Computed values

C₁₂H₁₂NaO₁₂Y (C222₁) by r2SCAN+rVV10 -> electron mass within layers 2.4 m_e, electron density of states mass 3.1 m_e, effective density of conduction states at 300 K 1.4e+20 per cm³, distance to the next conduction band 0.52 eV, hole mass 3.1 m_e, hole mass within layers 2.0 m_e
In₂SiF₆ (Fmmm) by r2SCAN+rVV10 -> electron mass within layers 0.79 m_e, electron density of states mass 1.2 m_e, effective density of conduction states at 300 K 3.4e+19 per cm³, distance to the next conduction band 0.35 eV, hole mass 0.84 m_e, hole mass within layers 1.3 m_e
FeS (Cmme) by r2SCAN+rVV10 -> electron mass within layers 1.4 m_e, electron density of states mass 2.7 m_e, effective density of conduction states at 300 K 1.1e+20 per cm³, distance to the next conduction band of its spin 0.29 eV, hole mass 1.8 m_e, hole mass within layers 1.2 m_e
PtPdS₄ (C2/m) by r2SCAN+rVV10 -> electron mass within layers 0.48 m_e, electron density of states mass 1.1 m_e, effective density of conduction states at 300 K 2.9e+19 per cm³, distance to the next conduction band 0.56 eV, hole mass 1.5 m_e, hole mass within layers 1.4 m_e